First-principles data

Pt₂AuCu₉ in P4/mmm, neutral antisite Pt on the Cu sublattice (site 4 of 4), 48-atom cell, from the pure elements by GGA-PBEsol → formation energy E_f 0.1 eV
kesterite Cu2ZnGeS4 in I-4, Ir substituting for Ge, 1 in 4 by GGA-PBEsol → calculated HOMO-LUMO gap 0.000 eV
Pb₄SnZnTe₆ in P1, neutral antisite Sn on the Pb sublattice (site 4 of 4), 36-atom cell by GGA-PBEsol → average nearest-neighbor outward relaxation at the defect site -0.033 Å, maximum host-atom displacement 0.057 Å
TiAu₉ in C2/m by EAM (force field) → G_Hill 26.31 GPa, polycrystalline Young's modulus (Hill) 74.77 GPa, polycrystalline Poisson's ratio ν (Hill average) 0.421, polycrystalline P-wave velocity 3.306 km s⁻¹, polycrystalline transverse sound velocity 1.224 km s⁻¹, Debye temperature from elastic constants 160.2 K